Simulation summary

crystal	space group	system	functional	remark	result
polar orthorhombic (Pca21) HfO2 with Y on 6.25% of the cation sites and compensating vacancies on 1.56% of the O sites	-	(111) film at +3% biaxial strain, one quasi-random Hf30Y2O63 cell, single domain, axis 1 the long one and 3 along the polarization as counted from fluorite	PBEsol	not checked against measurements; functionals disagree widely	piezoelectric tensor component e$_{33}$ -2.08 C/m2
gas-phase dissociation PhSH → Ph + SH	-	parent molecule: benzenethiol	ωB97M-V//ωB97X-D3(BJ)	not checked against measurements	bond dissociation energy (BDE) at 0 K 3.74 eV
amorphous InGaZnO4 (cooled at 3 K/ps)	-	Ga atom (bonded to 5 O; 2.52 Å from the defect) at interstitial H (charge +1; as a hydroxyl; nearest metals Ga at 2.5 Å, Zn at 2.7 Å, Zn at 2.7 Å, In at 2.8 Å and Zn at 2.8 Å)	LAK on r2SCAN geometries	such values missed their lab check; a learned potential made the glass	⁷¹Ga quadrupolar coupling constant C_Q 26.4 MHz
gaseous [Mo(OEt)5]2	-	-	ωB97M(2)//PBE0-D3(BJ)	a ground state's spin is unsure	relative energy of the broken-symmetry singlet (triplet = 0) -0.3 kJ/mol
tungstenite (tungsten(IV) sulfide)	#194	H substituting for S	HSE06	-	nearest-neighbor H-W distance (charge state +1) 2.06 angstrom; off-centre displacement of the H atom at charge +1 0.52 angstrom
gas-phase reaction GeF2Cl2 → GeF2Cl + Cl	-	-	a collision-limit estimate on PBE0-D3(BJ)	not checked against measurements	upper bound on log10(k∞/s⁻¹) at 200 °C -24.2; upper bound on log10(k∞/s⁻¹) at 300 °C -17.0; upper bound on log10(k∞/s⁻¹) at 400 °C -11.9
Cr interstitial inside the layer of free-standing monolayer 2H-MoTe$_2$	-	-	HSE06	-	stable defect charge q (E$_F$ = midgap) 0.00 e; maximum stable defect charge q$_{max}$ 1 e; lower end of the range of stable charges -1 e
gas-phase ligand-exchange reaction SiCl$_4$ + Si$_2$H$_6$ → SiHCl$_3$ + SiH$_3$SiH$_2$Cl	-	-	ωB97M-V//ωB97X-D3(BJ)	not checked against measurements	H(products) − H(reactants) at 298 K 2.3 kJ/mol; ΔG of reaction at 100 °C and 1 bar -8.9 kJ/mol; ΔG of reaction at 200 °C and 1 bar -11.7 kJ/mol; ΔG of reaction at 300 °C and 1 bar -14.4 kJ/mol; ΔG of reaction at 400 °C and 1 bar -17.0 kJ/mol